DFT results

r²SCAN+rVV10 predicts that Ti<sub>3</sub>Au<sub>2</sub>C<sub>2</sub> (R-3m, rhombohedral) has a volumetric mass density of 10.02 g cm⁻³, a formation energy with respect to competing phases of -2 meV/atom, a cohesive energy of the solid of 6.19 eV per atom and an electronic DOS g(E<sub>F</sub>) of 0.48 per eV per atom.
r²SCAN+rVV10 gives HgBe<sub>2</sub>F<sub>6</sub> (C2/c, monoclinic) a volume per atom of 11.5 Å3/atom.
GGA-PBE predicts that La<sub>9</sub>InN<sub>6</sub> (Cmmm, orthorhombic) has a volume per atom of 22.5 Å3/atom.
r²SCAN predicts that Rb2Zn3S4 (Ibam) has a magnetization M of 0.00 Bohr magnetons per atom.
r²SCAN predicts that the (0001) surface of LiCuTa2S4 (R-3m) (another cut) (remark: may be polar) has a surface energy per unit area of 1.25 J m-2.
r²SCAN+rVV10 gives a (0 0 1)-oriented surface of ZnSe (P4/nmm, tetragonal) a valence band maximum below the vacuum level of 6.12 eV. Experimentally, ZnSe (F-43m) has an ionisation energy of 6.76 eV.
r²SCAN+rVV10 gives RbBiO<sub>2</sub> (C2/c, monoclinic) a volumetric mass density of 6.62 g cm⁻³ and a cohesive energy of the solid of 3.78 eV per atom.
r²SCAN gives He in an interstitial position in Ti<sub>3</sub>Nb<sub>7</sub>Ge<sub>6</sub> (P-62m, hexagonal) a He binding energy (one added atom) of -1.64 eV, a partial atomic volume of a single added He atom of 3.3 Å^3 and a change in total magnetic moment of the cell on adding one He atom of -0.45 μ_B.
r²SCAN+rVV10 predicts that Be<sub>9</sub>H<sub>4</sub>O<sub>7</sub> (I-4m2, tetragonal) has a volume per atom of 7.2 Å3/atom.
r²SCAN gives TmBiS<sub>3</sub> (R-3, rhombohedral) a volumetric mass density of 6.12 g cm⁻³ and a formation energy with respect to competing phases of 39 meV/atom.
PBEsol gives Ge: germanium with 1 B, 1 Sn and 2 H added, and 3 Ge removed, in charge state −1, structure 33dbb8 a net change in energy since the start of -0.73 eV.
r²SCAN gives AlOF (Pmn2<sub>1</sub>, orthorhombic) an E<sub>f</sub> of -3.47 eV per atom.